Formula  Functional  Remark  Free energy of adsorption with harmonic vibrational contributions at 200 °C and 10 Pa [eV]  Free energy of adsorption with harmonic vibrational contributions at 300 °C and 10 Pa [eV]  Free energy of adsorption with harmonic vibrational contributions at 400 °C and 10 Pa [eV]
Ni(EtCp)2 adsorbed on Al-terminated NiAl(100)  optB88-vdW//rev-vdW-DF2  the same calculation in rev-vdW-DF2 missed its lab check on binding energies  -0.84  -0.51  -0.19